Calculations on orthorhombic Al5Ni2RhCo2 [Amm2] (+1% equibiaxial strain in (010)) with DFT (PBEsol) yield an elastic strain energy of 2.822 meV per atom and a ⟨σ_∥⟩ (tension positive) of 3.659 GPa.
Calculations on SrPbHf2O6 [Imm2] (+0.75% biaxial strain in the (100) plane) with HSE06 hybrid DFT yield a longest O–X distance (X = first-shell neighbor) of 2.089 Å and an out-of-plane strain normal to (100) of -0.482 %.
Calculations on hexagonal TaLiO2 [P-6m2] with r2SCAN meta-GGA yield a calculated density of 9.065 g cm⁻³, a nearest-neighbor distance averaged over all atoms of 2.066 Å, an a-axis length of 2.859 Å and a c lattice constant of 22.77 Å.
With M06-SX, we obtain for Mo2O2ICl7 [P1] (at 1 GPa) a calculated minimum vertical band gap of 1.465 eV.
Calculations on HfCr4Ga3 [P4/mmm] with PET-OMat-S (machine-learned potential) yield a min. optical phonon freq. at Γ (imag. as negative) of 77.77 cm-1.
Calculations on monoclinic NiRh2 [C2/m] with optPBE-vdW (remark: doubtful: it includes the strain energy of another functional's geometry) yield a ΔH_f of 0.0 eV per atom.
With AM05, we obtain for tetragonal VRuLaSi2 [I-4m2] a DOS within ~0.2 eV of E_F of 0.831 states/eV per atom, a spin polarization P close to the Fermi level of 64.56 % and a largest local magnetic moment (spin contribution) of 0.601 μ_B.
Calculations on tetragonal Mn3Nb2Ti [P4/mmm] (ε = +3.6% along [001], all other strain components zero) with DFT (PBEsol) yield a magnetization M of 0.0 μB per atom.
With MACE-MPA-0 (machine-learned potential), we obtain for trigonal Co2ZrAs2 [P-3m1] a stiffness matrix element C44 of 60.22 GPa, an isotropic Poisson ratio (VRH) of 0.323, a longitudinal acoustic velocity (polycrystalline average) of 5.284 km s⁻¹, a transverse sound velocity v_t of the polycrystalline aggregate of 2.700 km s⁻¹ and a Debye temperature Θ_D from the average sound velocity of 357.1 K.
With PBEsol+D3(BJ), we obtain for monoclinic ZnHgMg2S4 [Cm] a volume per atom of 22 A^3/atom.
Calculations on triclinic Cd2SiGeP3Sb [P1] with SCAN (remark: doubtful: it includes the strain energy of another functional's geometry) yield a ΔH_f of -0.1 eV per atom.
Calculations on Fe2CoB2 [P4/mbm] with r2SCAN meta-GGA yield a DOS within ~0.2 eV of E_F of 0.484 states/eV per atom, a spin polarization P close to the Fermi level of -45.52 % and a largest local magnetic moment (spin contribution) of 2.426 μ_B.
With r2SCAN+rVV10, we obtain for rhombohedral SnZrTiS6 [R-3] (ordered R-3 structure with 100% unlike-atom pairs) an orientationally averaged effective hole mass (harmonic average) of 0.764 m_0 and an energy difference ΔE with respect to the R3 ordered configuration of 0.024 meV per atom.
With r2SCAN+D3(BJ), we obtain for monoclinic C3H5N3O4 [Cc] (at 6 GPa) a longest H–X distance (X = first-shell neighbor) of 1.070 Å and a volume strain ε_V of -16.64 %.
With PET-MAD-S 1.6 (machine-learned potential), we obtain for LiAg2PCl6 [R3] a volume per atom of 33 A^3/atom.
Calculations on cubic IrMnHfGe [F-43m] (cell parameters taken from TiMnIrGe) with DFT (PBEsol) (remark: doubtful) yield a CBM effective mass of 1.25 m_0.
Calculations on rhombohedral OsCdF6 [R-3] with SevenNet-0 (machine-learned potential) yield a bulk modulus of 15 GPa.
Calculations on orthorhombic molybdenum(VI) fluoride with M05-2X yield a calculated minimum vertical band gap of 9.644 eV.
With DFT (PBEsol), we obtain for orthorhombic LaSO [Cmce] ((010) in-plane biaxial strain of -3.6%, no out-of-plane cell relaxation) a CBM effective mass of 0.64 m_0.
Calculations on monoclinic PtHfCa4O8 [P2/m] ((010) in-plane biaxial strain of -4.5%, no out-of-plane cell relaxation) with r2SCAN meta-GGA yield a median optical excitation energy of 8.664 eV, an elastic strain energy of 58.70 meV per atom and a ⟨σ_∥⟩ (tension positive) of -17.49 GPa.
With HISS, we obtain for rhombohedral PbZr2B [R-3m] (cell parameters taken from Zr2GaB) a calculated E_gap of 0.0 eV.
Calculations on Sc2MnCuSn4 [Amm2] with DFT (PBEsol) yield a calculated density of 7.176 g cm⁻³, a nearest-neighbor distance averaged over all atoms of 2.734 Å, an a-axis length of 7.255 Å, a lattice constant b of 4.065 Å, a c lattice constant of 10.72 Å and a ⟨d_NN⟩ (Sn site, 12-fold coordination) of 3.063 Å.
Calculations on PtBr2 [Pa-3] (on the lattice of PdBr2) with DFT (PBEsol) yield a nearest-neighbor distance averaged over all atoms of 2.609 Å and a ⟨d_NN⟩ (Pt site, 6-fold coordination) of 2.609 Å.
With DFT-LDA, we obtain for monoclinic PbSO3 (lead sulphite) [P2_1/m] ([010]–[100] shear strain: +3.6%) a calculated minimum vertical band gap of 3.114 eV.